Computed values

At the PBEsol in Quantum ESPRESSO on r²SCAN+rVV10 geometries level, the CoSi₂(001)/Pca2_1-ZrO₂(001)/CoSi₂(001) junction in short circuit with Co termination of both electrodes (8 cation planes in the film, lattice mismatch taken up by straining the CaF2-type CoSi₂, sharp-interface monodomain model, polarization relative to the cubic fluorite parent) (remark: the same calculation in HSE06 missed its lab check) shows an electron Schottky barrier height with polarization pointing away from the interface of 1.25 eV, an n-type Schottky barrier with polarisation pointing towards the interface of 2.27 eV, a hole barrier height for polarization directed away from the interface of 2.62 eV and a depth of the valence-band maximum below the electrode Fermi level (P toward the interface) of 1.60 eV.

At the LDA on r²SCAN+rVV10 geometries level, (111)-oriented polar orthorhombic HfO₂ (space group Pca2_1) between short-circuited molybdenum-terminated MoN(0001) electrodes (monodomain ferroelectric 6 cation layers thick, NiAs-phase MoN strained to be commensurate with it, sharp interfaces, zero of polarization at cubic fluorite) (remark: the same calculation in HSE06 missed its lab check; the electrode is strained by up to 5.9%) shows an electron Schottky barrier height with polarization pointing away from the interface of 1.36 eV, an n-type Schottky barrier with polarisation pointing towards the interface of 1.26 eV, a hole barrier height for polarization directed away from the interface of 2.92 eV and a depth of the valence-band maximum below the electrode Fermi level (P toward the interface) of 3.01 eV.

At the PBEsol with a finer k-mesh on r²SCAN+rVV10 geometries level, the V(001)/wz-Al₀.₆₇Sc₀.₃₃N(0001)/V(001) heterostructure under short-circuit conditions (8 cation planes thick, ordered alloy with zigzag chains of the rarer cation, bcc V strained to fit the film, single domain) (remark: the same calculation in HSE06 missed its lab check; the electrode is strained by up to 5.4%; an interface reacted; a band edge is near the Fermi level in r2SCAN+rVV10, so carriers may spill into the film) shows an electron Schottky barrier height with polarization pointing away from the interface of 0.82 eV, an n-type Schottky barrier with polarisation pointing towards the interface of 0.09 eV, a hole barrier height for polarization directed away from the interface of 1.81 eV and a depth of the valence-band maximum below the electrode Fermi level (P toward the interface) of 2.53 eV.

At the HSE06 band edges on the r²SCAN+rVV10 line-up level, a short-circuited IrAl(001)/Al₀.₆₇Sc₀.₃₃N(0001)/IrAl(001) capacitor with a wurtzite film and Ir-terminated electrodes (thickness 8 cation layers, zigzag-chain ordering of the minority cation, IrAl in the CsCl structure strained to the film's in-plane lattice, single domain, abrupt interfaces) (remark: this method missed its lab check; the electrode is strained by up to 5.7%) shows an electron Schottky barrier height with polarization pointing away from the interface of 2.07 eV, an n-type Schottky barrier with polarisation pointing towards the interface of 1.61 eV, a hole barrier height for polarization directed away from the interface of 2.02 eV and a depth of the valence-band maximum below the electrode Fermi level (P toward the interface) of 2.49 eV.

At the PBEsol with a finer k-mesh on r²SCAN+rVV10 geometries level, the short-circuited W(110)/Pca2_1-Hf₀.₅Zr₀.₅O₂(001)/W(110) heterostructure (t = 8 cation layers, ordered alloy, bcc W strained to film, monodomain, abrupt interfaces, P = 0 for cubic fluorite, +1/2 N per outermost cation at top interface, P up (toward top)) (remark: the same calculation in HSE06 missed its lab check) shows an electron Schottky barrier height with polarization pointing away from the interface of 1.38 eV, an n-type Schottky barrier with polarisation pointing towards the interface of 1.59 eV, a hole barrier height for polarization directed away from the interface of 2.66 eV and a depth of the valence-band maximum below the electrode Fermi level (P toward the interface) of 2.45 eV.

According to r²SCAN+rVV10, the short-circuited Ru(0001)/Pca2_1-Hf₀.₅Zr₀.₅O₂(111)/Ru(0001) heterostructure (ordered alloy, 6 cation layers thick, Ru (hcp) strained to the film's in-plane lattice, single-domain state, abrupt interfaces, polarization zero at cubic fluorite) (remark: the same calculation in HSE06 missed its lab check) has an electron Schottky barrier height with polarization pointing away from the interface of 1.82 eV, an n-type Schottky barrier with polarisation pointing towards the interface of 2.02 eV, a hole barrier height for polarization directed away from the interface of 2.77 eV and a depth of the valence-band maximum below the electrode Fermi level (P toward the interface) of 2.56 eV.

At the PBEsol on r²SCAN+rVV10 geometries level, a shorted capacitor of tetragonal (P4mm) BaTiO3 (001) between SrO-ended SrMoO3(001) electrodes (17 cation planes thick, ending in TiO2, cubic perovskite SrMoO3 strained to fit the film, abrupt single-domain model) (remark: the same calculation in HSE06 missed its lab check; carriers spilled into the film in r2SCAN+rVV10, so barriers and fields reflect a pinned band edge, not the interface) shows an electron Schottky barrier height with polarization pointing away from the interface of 0.11 eV, an n-type Schottky barrier with polarisation pointing towards the interface of -0.32 eV, a hole barrier height for polarization directed away from the interface of 1.70 eV and a depth of the valence-band maximum below the electrode Fermi level (P toward the interface) of 2.13 eV.

According to RPBE on r²SCAN+rVV10 geometries, the Pt(111)/wz-Al₀.₆₇Sc₀.₃₃N(0001)/Pt(111) heterostructure under short-circuit conditions (12-cation-layer monodomain film, zigzag-chain ordering of the minority cation, abrupt interfaces, face-centered cubic platinum strained to match) (remark: the same calculation in HSE06 missed its lab check) has an electron Schottky barrier height with polarization pointing away from the interface of 1.65 eV, an n-type Schottky barrier with polarisation pointing towards the interface of 1.95 eV, a hole barrier height for polarization directed away from the interface of 1.33 eV and a depth of the valence-band maximum below the electrode Fermi level (P toward the interface) of 1.03 eV.

At the TASK on r²SCAN+rVV10 geometries level, a shorted capacitor of polar (Pca21) Hf0.5Zr0.5O2 (001) between Mo(110) electrodes (8 cation planes thick, ordered alloy, bcc Mo strained to fit the film, abrupt single-domain model, polarization counted from cubic fluorite, with Ta in place of all the outermost cations and 1/2 O added for each outermost cation at its top interface, polarized toward the top interface) (remark: the same calculation in HSE06 missed its lab check) shows an electron Schottky barrier height with polarization pointing away from the interface of 1.95 eV, an n-type Schottky barrier with polarisation pointing towards the interface of 1.56 eV, a hole barrier height for polarization directed away from the interface of 3.39 eV and a depth of the valence-band maximum below the electrode Fermi level (P toward the interface) of 3.78 eV.

According to LDA on r²SCAN+rVV10 geometries, the short-circuited Ag(111)/Pca2_1-ZrO₂(001)/Ag(111) heterostructure (thickness 8 cation planes, fcc-Ag strained in plane to the ferroelectric, atomically sharp interfaces, monodomain, polarization with respect to the cubic fluorite phase) (remark: the same calculation in HSE06 missed its lab check; the electrode is strained by up to 5.3%) has an electron Schottky barrier height with polarization pointing away from the interface of 1.79 eV, an n-type Schottky barrier with polarisation pointing towards the interface of 1.62 eV, a hole barrier height for polarization directed away from the interface of 2.08 eV and a depth of the valence-band maximum below the electrode Fermi level (P toward the interface) of 2.25 eV.

According to TASK on r²SCAN+rVV10 geometries, a tetragonal PbTiO₃(001) thin film (space group P4mm) with platinum (001) top and bottom electrodes shorted together (ferroelectric thickness 17 cation layers, TiO₂ terminal planes, -1% strain along both in-plane axes, fcc platinum contacts strained to match the film, ideally abrupt interfaces, one domain) (remark: the same calculation in HSE06 missed its lab check) has an electron Schottky barrier height with polarization pointing away from the interface of 1.27 eV, an n-type Schottky barrier with polarisation pointing towards the interface of 1.17 eV, a hole barrier height for polarization directed away from the interface of 1.30 eV and a depth of the valence-band maximum below the electrode Fermi level (P toward the interface) of 1.40 eV.

According to HSE06 band edges on the r²SCAN+rVV10 line-up, a shorted KNbO₃ FeCAP (P4mm phase, (001) orientation) with LaO-terminated LaNiO₃(001) on both sides (thickness 17 cation planes, terminated by NbO₂, LaNiO₃ in the cubic perovskite structure strained to match the ferroelectric, abrupt junctions, single-domain state) (remark: this method missed its lab check; sensitive to the k-mesh; carriers spilled into the film in r2SCAN+rVV10, so barriers and fields reflect a pinned band edge, not the interface; rough, as the potential in the film isn't linear) has an electron Schottky barrier height with polarization pointing away from the interface of -0.12 eV, an n-type Schottky barrier with polarisation pointing towards the interface of -0.14 eV, a hole barrier height for polarization directed away from the interface of 3.01 eV and a depth of the valence-band maximum below the electrode Fermi level (P toward the interface) of 3.03 eV.